r²SCAN predicts that a substitutional Cu impurity at the Ge site in Ni2GeO4 [Fd-3m] (substitution level 1/8) (remark: doubtful) has a M_tot per cell of 29 μB and a maximum site-projected spin moment of 1.671 μB.